{"formula": "Zn₃CuSr₂Ge₄", "sg": "P4̄m2", "xc": "r²SCAN", "Sr-4d N(E_F) per eV per Sr atom": 0.25, "Cu-3d N(E_F) per eV per Cu atom": 0.16, "Zn-3d N(E_F) per eV per Zn atom": 0.015, "Ge-4s N(E_F) per eV per Ge atom": 0.025, "Ge-4p N(E_F) per eV per Ge atom": 0.40}
{"formula": "Sn₃AuSr", "sg": "I4mm", "xc": "r²SCAN", "elastic tensor component C11 [GPa]": 65.1, "elastic tensor component C12 [GPa]": 58.1, "elastic tensor component C13 [GPa]": 47.3, "elastic tensor component C33 [GPa]": 81.4, "elastic tensor component C44 [GPa]": 14.5, "elastic tensor component C66 [GPa]": 13.0}
{"formula": "InBiNa₂Te₄", "sg": "P2/m", "xc": "r2SCAN+rVV10", "E above hull [meV/atom]": 22, "cohesive energy (E_coh) [eV per atom]": 2.85, "mass density [g/cm³]": 5.89, "formation enthalpy with spin-orbit coupling [eV per atom]": -0.629}
{"formula": "NaCaGeO₄H", "sg": "P2₁", "xc": "r²SCAN", "ΔE_f [eV per atom]": -2.17}
{"formula": "ReK₂I₂Cl₄", "sg": "I4/mmm", "xc": "r2SCAN+rVV10", "Néel point [K]": 45, "magnetic transition temperature (MFA) [K]": 64, "paramagnetic Curie–Weiss temperature [K]": -100, "magnon bandwidth [meV]": 14, "spin-wave velocity v_sw (maximum) [km/s]": 11, "min. magnon speed [km/s]": 5.8}
{"formula": "IrScBa₃O₆", "sg": "R3̄c", "xc": "r²SCAN", "closest Ir–O contact distance [Å]": 2.09, "closest Sc–O contact distance [Å]": 2.15, "closest Ba–O contact distance [Å]": 2.63}
{"formula": "Ru₂YGe₂B", "sg": "P4/mmm", "xc": "r²SCAN", "electronic density of states at the Fermi level N(E_F) [per eV per atom]": 0.41}
{"formula": "Cu₂PtPdSc₄", "sg": "R3̄m", "xc": "r²SCAN", "imaginary part of the interband dielectric function at 0.5 eV": 84, "imaginary part of the interband dielectric function at 0.75 eV": 32, "imaginary part of the interband dielectric function at 1 eV": 17, "imaginary part of the interband dielectric function at 1.25 eV": 9.1, "imaginary part of the interband dielectric function at 1.5 eV": 5.9, "imaginary part of the interband dielectric function at 2 eV": 5.5}